crystal	symmetry	method	result
Cs2ThBr2Cl4	C2/m	r2SCAN+rVV10	principal component of the electric field gradient at the chlorine site 2.22 ×10²¹ V/m²; electric field gradient asymmetry η at the chlorine nucleus 0.65; Cl quadrupolar coupling constant CQ (absolute value) 4.39 MHz; highest zero-field quadrupole resonance frequency of the Cl nuclei 2.35 MHz
calcium beryllium niobium nitride (CaBeNbN3)	P21/m	r2SCAN shifted to the HSE06 gap	refractive index at 589 nm at 30° to the c axis 2.71; refractive index at 589 nm for light polarized at 45° to a 3.18; refractive index for 589 nm light polarised parallel to the b-axis 3.72
nickel boride (Ni3B)	Cmcm	r2SCAN meta-GGA	L* 80; redness (a*) 1; colour coordinate b* 13; C*ab 13
Al4SnSe7	Pc	r2SCAN+rVV10 shifted to the HSE06 gap	refractive index for 589 nm light polarised parallel to the b-axis 2.55; refractive index at 589 nm for light polarized at 3° to a 2.57; refractive index at 589 nm for light polarized nearly perpendicular to the ab plane 2.66